DFT results

Compound  Space group  Functional  Remark  ΔH_mix relative to BaZrO3 (I4/mcm) and CaZrO3 (I4/mcm) [meV/atom]
BaCa3Zr4O12  P-42m  DFT (LDA)  doubtful: it includes the strain energy of another functional's geometry  15.52
tetragonal ordered Ba0.5Ca0.5ZrO3  I-42m  DFT (LDA)  doubtful: it includes the strain energy of another functional's geometry  12.42